Simulation summary

Task: estimate the optB88-vdW//r²SCAN+rVV10 result for 3-hexyne adsorbed on distorted bare cubic TaN(100) surface (1.54 nm² cell) (remark: not checked against measurements; a structure isn't fully relaxed; its electronic state is in doubt; the ideal slab's distortion is peculiar to this cell).
Answer: non-dissociative adsorption energy (negative if bound) -2.24 eV

Task: estimate the ωB97M-V//r²SCAN+rVV10 result for the reaction F* + Hf(MeCp)2Me(OMe) → Me* + Hf(MeCp)2F(OMe) (Hf(MeCp)2Me(OMe) = methoxo(methyl)bis(methylcyclopentadienyl)hafnium) on amorphous HfO2 surface with 6.7 F atoms per nm² (1.19 nm² cell) (remark: r2SCAN+rVV10 missed its lab check on barriers; a lower path may exist; one patch of a glass that a learned potential made; the slab has a lower form).
Answer: surface reaction barrier starting from the adsorbed state 1.75 eV and transition-state level, with the zero of energy at the separated reactants -0.43 eV

Q: What does transition-state theory on ωB97M-V//r²SCAN+rVV10 give for the reaction Mo(NtBu)2(NMe2)2 → MoC12H30N4(H)* (in which the surface's Si-H bond parts, with what it took from the surface in brackets; Mo(NtBu)2(NMe2)2 = bis(tert-butylimido)bis(dimethylamido)molybdenum) on Si(100) (2×1) reconstructed surface with every dimer atom capped by one H (2.36 nm² cell, gas at 10 Pa) (remark: r2SCAN+rVV10 missed its lab check on sticking probabilities; from a constrained structure, not a true saddle; with estimated vibrations)?
A: The log10(k/s⁻¹) from the adsorbed state at 250 °C is 9.2.

Task: estimate the rev-vdW-DF2//r²SCAN+rVV10 result for the reaction Hf(NMe2)4 → Hf(NMe2)3* + NMe2* (Hf(NMe2)4 = tetrakis(dimethylamido)hafnium) at a full inhibitor layer of aniline (bound by aniline → C6H6N* + ½ H2; 3.5 per nm²), less one molecule per cell, on W(110), with half a layer of O in threefold hollows (2×1) (1.70 nm² cell) (remark: not checked against measurements; from a constrained structure, not a true saddle).
Answer: transition-state level, with the zero of energy at the separated reactants 0.28 eV and surface reaction barrier starting from the adsorbed state 1.18 eV

Task: estimate the transition-state theory on r²SCAN+rVV10 result for the reaction [C4H9O3P]H* + Hf(NMe2)4 → [C4H9O3P]Hf(NMe2)3* + HNMe2 (Hf(NMe2)4 = tetrakis(dimethylamido)hafnium) at a full inhibitor layer of butylphosphonic acid (bound by BuPO3H2 → PC4H10O3* + ½ H2; 5.4 per nm²), less one molecule per cell, on Co(0001) (clean surface) (1.47 nm² cell, gas at 10 Pa) (remark: not checked against measurements; an unconfirmed saddle; with estimated vibrations).
Answer: log₁₀ of the net reaction rate per surface site (s⁻¹) at 150 °C, side reactions ignored -17.2, log₁₀ of the net reaction rate per surface site (s⁻¹) at 250 °C, side reactions ignored -15.0 and log₁₀ of the net reaction rate per surface site (s⁻¹) at 350 °C, side reactions ignored -13.4

Task: estimate the r²SCAN+rVV10 result for the reaction C2H3O2* + H2 → AcOH + H* at a full inhibitor layer of acetic acid (bound by AcOH → C2H3O2* + ½ H2; 5.6 per nm²) on TiN (100), bare (1.78 nm² cell) (remark: this method missed its lab check on layers' densities and losses; a lower path may exist; the saddle may be that of another motion; the top comes before the co-reactant splits).
Answer: surface reaction barrier starting from the adsorbed state 1.22 eV and transition-state level, with the zero of energy at the separated reactants 1.11 eV

Q: What does r²SCAN+rVV10 give for the reaction O-H* + Ru(EtCp)(dmpd) → O-Ru(EtCp)* + Hdmpd (Ru(EtCp)(dmpd) = (2,4-dimethylpentadienyl)(ethylcyclopentadienyl)ruthenium) on a-TiO2 (4.1 OH/nm²) (1.46 nm² cell) (remark: not checked against measurements; one patch of a glass that a learned potential made)?
A: The energy of the separated products relative to the separated reactants, with surface annealing is 0.20 eV.

Task: estimate the transition-state theory on rev-vdW-DF2//r²SCAN+rVV10 result for the reaction Hf(MeCp)2Me2 → Hf(MeCp)Me2* + MeCp* (Hf(MeCp)2Me2 = dimethylbis(methylcyclopentadienyl)hafnium) on bare Mo(110) (1.12 nm² cell, gas at 10 Pa) (remark: this method missed its lab check on sticking probabilities; a higher saddle may lie on the way; crowded by its periodic images; the adsorbed molecule has a nearly broken bond; the saddle covers only part of the step; the saddle may be that of another motion; with estimated vibrations).
Answer: log10(k/s⁻¹) from the adsorbed state at 250 °C 12.1

Task: estimate the optB88-vdW//r²SCAN+rVV10 result for the reaction N-H* + Ru(PhEt)(Et-chd) → N-Ru(Et-chd)(PhEt·H)* (Ru(PhEt)(Et-chd) = (1-ethyl-1,4-cyclohexadiene)(ethylbenzene)ruthenium) on amorphous Si3N4 with 4.3 F and 4.3 NH per nm² (1.16 nm² cell) (remark: r2SCAN+rVV10 missed its lab check on barriers; a higher saddle may lie on the way; a lower path may exist; its edge-sharing tetrahedra may be unusually reactive; one patch of a glass that a learned potential made; the slab has a lower form).
Answer: transition-state level, with the zero of energy at the separated reactants 1.01 eV

Task: estimate the rev-vdW-DF2//r²SCAN+rVV10 result for the reaction Ru(tmm)(CO)3 → Ru(tmm)(CO)2* + CO (Ru(tmm)(CO)3 = tricarbonyl(trimethylenemethane)ruthenium) on alpha-cristobalite SiO2(101) with 4.9 surface OCH3 sites/nm² (1.63 nm² cell) (remark: r2SCAN+rVV10 missed its lab check on barriers).
Answer: surface reaction barrier starting from the adsorbed state 1.88 eV and transition-state level, with the zero of energy at the separated reactants 1.47 eV

Q: What does transition-state theory on optB88-vdW//r²SCAN+rVV10 give for the reaction Ru(tmm)(CO)3 → C7H5O3Ru* + H* (by C-H scission, and then H2O leaves to the gas; Ru(tmm)(CO)3 = tricarbonyl(trimethylenemethane)ruthenium) at a full inhibitor layer of (dimethylamino)trimethylsilane (bound by SiMe3(NMe2) + H* → SiC3H9* + C2H7N; 2.8 per nm²) on wurtzite CoO(0001) with 5.7 bridging OH per nm² (a model of cobalt's native oxide) (1.40 nm² cell, gas at 10 Pa) (remark: not checked against measurements; an unconfirmed saddle; this method nearly closes the oxide's gap; with estimated vibrations)?
A: The Arrhenius parameter E_a for the rate constant from the adsorbed state at 250 °C is 2.95 eV, the log10(k/s⁻¹) from the adsorbed state at 250 °C is -15.4, the log10 of the back-reaction rate constant in s⁻¹ at 250 °C is 10.4 and the base-10 logarithm of the reactive sticking coefficient, 250 °C is -33.9.

Q: What does r²SCAN+rVV10 give for the reaction CoCp(CO)2 → Co(C5H5)(CO)* + CO* (CoCp(CO)2 = dicarbonyl(cyclopentadienyl)cobalt) at a full inhibitor layer of acetylacetone (enol) (bound by Hacac → C5H7O2* + ½ H2; 2.7 per nm²), less one molecule per cell, on Cu(111) (clean surface) (1.48 nm² cell) (remark: an unconfirmed saddle; the inhibitors move aside, over an unknown barrier)?
A: The Bader charge on the reacting Cu atom in the transition state is 0.12 e, the Bader charge on the reacting Co atom in the transition state is 0.56 e and the Bader charge on the reacting C atom in the transition state is 0.65 e.

Task: estimate the transition-state theory on optB88-vdW//r²SCAN+rVV10 (no better than guessing on published processes) result for the initial uptake of (1,3-cyclohexadiene)(p-cymene)ruthenium with no inhibitor on clean Ru(0001) vs. hydroxylated m-ZrO2(-111) with 4.5 bridging OH/nm² (precursor at 10 Pa) (remark: r2SCAN+rVV10 missed its lab check on sticking probabilities; first steps on ideal surfaces, not a film's selectivity; the limits are for a further step that takes 1 s or no time; this approach missed its lab check on selectivity; uptake on Ru(0001) may be too high; uptake on ZrO2 may be too low).
Answer: lower estimate of log10 of the relative uptake rate, Ru(0001) vs. ZrO2, at T = 150 °C 2.5, lower estimate of log10 of the relative uptake rate, Ru(0001) vs. ZrO2, at T = 250 °C 3.0, lower estimate of log10 of the relative uptake rate, Ru(0001) vs. ZrO2, at T = 350 °C 3.4, log10(uptake rate on Ru(0001) / uptake rate on ZrO2) at 150 °C, upper limit 10.1, log10(uptake rate on Ru(0001) / uptake rate on ZrO2) at 250 °C, upper limit 11.6 and log10(uptake rate on Ru(0001) / uptake rate on ZrO2) at 350 °C, upper limit 12.8

Q: What does r²SCAN+rVV10 give for the reaction [C6H5N]H* + Ru(EtCp)2 → [C6H5N]Ru(EtCp)* + EtCpH (Ru(EtCp)2 = bis(ethylcyclopentadienyl)ruthenium) at a full inhibitor layer of aniline (bound by aniline → C6H6N* + ½ H2; 3.0 per nm²), less one molecule per cell, on Rh(111) (clean surface) (0.99 nm² cell) (remark: not checked against measurements; an unconfirmed saddle; r2SCAN+rVV10's magnetism here may be an artefact)?
A: The transition-state level, with the zero of energy at the separated reactants is 1.48 eV and the surface reaction barrier starting from the adsorbed state is 2.65 eV.

Task: estimate the HSE06-D3(BJ)//r²SCAN+rVV10 result for the reaction Mo(NtBu)2(NMe2)* + H2 → MoH(NtBu)(NHtBu)(NMe2)* on amorphous Ta2O5 surface with 4.7 OH groups per nm² after bis(tert-butylimido)bis(dimethylamido)molybdenum reacts with O-H* to form O-Mo(NtBu)2(NMe2)* and release dimethylamine (1.27 nm² cell) (remark: not checked against measurements; one patch of a glass that a learned potential made; the reference surface relaxed to a lower form; the slab has a lower form).
Answer: surface reaction barrier starting from the adsorbed state 1.48 eV, transition-state level, with the zero of energy at the separated reactants 1.40 eV and E(adsorbed products) − E(separated reactants) -0.19 eV

Q: What does r²SCAN+rVV10 give for the reaction Ru(chd)(CO)2* + H2 → RuH(CO)2(chd·H)* on amorphous MoO3 with 4.1 OH per nm² (a model of molybdenum's native oxide), carrying the product of Ru(chd)(CO)3 → Ru(chd)(CO)2* + CO (1.46 nm² cell) (remark: not checked against measurements; one patch of a glass that a learned potential made; the precursor's own reaction is doubtful)?
A: The E(adsorbed products) − E(separated reactants) is -0.48 eV.

Q: What does transition-state theory on HSE06-D3(BJ)//r²SCAN+rVV10 give for MoOCl4 adsorbed on Si0.5Ge0.5(100) with OH on each dimer's Si and H on its Ge, on alternate sides of the row (1.22 nm² cell, gas at 10 Pa) (remark: not checked against measurements; an electron probably moves on adsorption; one random arrangement of the alloy)?
A: The log10 of the fractional coverage of physisorbed or chemisorbed intact molecules in equilibrium with the gas at 250 °C, not counting reactions is 0.0.

Task: estimate the transition-state theory on rev-vdW-DF2//r²SCAN+rVV10 result for the reaction Hf(NMe2)4 → C8H23HfN4* + H* (by C-H scission, on the surface's metal atoms; Hf(NMe2)4 = tetrakis(dimethylamido)hafnium) at a full inhibitor layer of aniline (bound by aniline → C6H6N* + ½ H2; 4.0 per nm²), less one molecule per cell, on (2×2) oxygen-covered Ru(0001) surface (¼ ML in threefold hcp sites) (1.76 nm² cell, gas at 10 Pa) (remark: not checked against measurements; with estimated vibrations).
Answer: Arrhenius parameter E_a for the rate constant from the adsorbed state at 250 °C 0.86 eV, log10(k/s⁻¹) from the adsorbed state at 250 °C 1.5, log10 of the back-reaction rate constant in s⁻¹ at 250 °C 12.6 and base-10 logarithm of the reactive sticking coefficient, 250 °C -10.1

Task: estimate the transition-state theory on rev-vdW-DF2//r²SCAN+rVV10 result for the reaction Ru(cymene)(chd·H)* + H2 → RuH(cymene)* + chd·H2 on hydroxylated monoclinic ZrO2(-111), with 4.5 bridging OH per nm², carrying the product of O-H* + Ru(cymene)(chd) → O-Ru(cymene)(chd·H)* (1.33 nm² cell, gas at 10 Pa) (remark: not checked against measurements; a lower path may exist).
Answer: Arrhenius parameter E_a for the rate constant from the adsorbed state at 250 °C 0.79 eV, log10(k/s⁻¹) from the adsorbed state at 250 °C 5.0, log10 of the back-reaction rate constant in s⁻¹ at 250 °C 12.8 and base-10 logarithm of the reactive sticking coefficient, 250 °C -12.1

Q: What does transition-state theory on r²SCAN+rVV10 give for MoCl5 adsorbed on a full inhibitor layer of butanethiol (bound by BuSH + OH* → C4H9S* + H2O; 3.8 per nm²), less one molecule per cell, on Ru(0001) surface covered by disordered RuO2 with 3.8 OH/nm² (Ru native-oxide model) (1.57 nm² cell, gas at 10 Pa) (remark: not checked against measurements; it binds more strongly between the inhibitors; its electronic state is in doubt; one patch of a glass that a learned potential made; rates may be too high at low temperature; the adsorbed precursor is ionized, so this holds only at about one per cell; the reference layer relaxed to a lower form; with estimated vibrations)?
A: The log10 of the fractional coverage of physisorbed or chemisorbed intact molecules in equilibrium with the gas at 400 °C, not counting reactions is -5.5.

Q: What does transition-state theory on rev-vdW-DF2//r²SCAN+rVV10 give for the reaction Ru(EtCp)* + H2 → RuH* + EtCpH on AlN(0001), with NH2 on three in four of the top Al atoms and NH3 on the rest, carrying the product of N-H* + Ru(EtCp)(NC4H4) → N-Ru(EtCp)* + pyrrole (1.00 nm² cell, gas at 10 Pa) (remark: not checked against measurements; a higher saddle may lie on the way; the polar slab has an unscreened field; the precursor's own reaction is doubtful; the product can fall back, so it assumes a further step that takes 1 s; with estimated vibrations)?
A: The log₁₀ of the net reaction rate per surface site (s⁻¹) at 150 °C, side reactions ignored is -24.7, the log₁₀ of the net reaction rate per surface site (s⁻¹) at 250 °C, side reactions ignored is -22.0, the log₁₀ of the net reaction rate per surface site (s⁻¹) at 350 °C, side reactions ignored is -17.8 and the log₁₀ of the net reaction rate per surface site (s⁻¹) at 450 °C, side reactions ignored is -14.4.

Q: What does transition-state theory on ωB97M-V//r²SCAN+rVV10 give for the reaction F* + HfCl4 → Cl* + HfFCl3 at a full inhibitor layer of (dimethylamino)trimethylsilane (bound by SiMe3(NMe2) → SiMe3(NMe2)*; 0.9 per nm²) on amorphous Al2O3 surface with 7.2 F atoms per nm² (1.11 nm² cell, gas at 10 Pa) (remark: not checked against measurements; one patch of a glass that a learned potential made; the slab has a lower form; with estimated vibrations)?
A: The E_a for desorption of the gaseous product (Arrhenius, 250 °C) is 1.40 eV and the decadic logarithm of the rate constant for release of the gaseous product from the surface in s⁻¹ at 250 °C is 4.2.

Task: estimate the r²SCAN+rVV10 result for the reaction Hf(NMe2)4 → Hf(NMe2)3* + NMe2* (Hf(NMe2)4 = tetrakis(dimethylamido)hafnium) at a full inhibitor layer of butanethiol (bound by BuSH → C4H9S* + H*; 3.6 per nm²), less one molecule per cell, on bare CoSi2(111), ending in a Si-Co-Si trilayer (1.10 nm² cell) (remark: not checked against measurements).
Answer: E(adsorbed products) − E(separated reactants) 0.10 eV

Task: estimate the transition-state theory on r²SCAN+rVV10 result for HfCl4 adsorbed on a full inhibitor layer of (dimethylamino)trimethylsilane (bound by SiMe3(NMe2) + H* → SiC3H9* + C2H7N; 2.3 per nm²) on rutile SnO2(110) terminated by 4.7 terminal and 4.7 bridging OH groups per nm² (1.29 nm² cell, gas at 10 Pa) (remark: not checked against measurements; sensitive to the slab's thickness; with estimated vibrations).
Answer: log10 of the fractional coverage of physisorbed or chemisorbed intact molecules in equilibrium with the gas at 250 °C, not counting reactions -10.5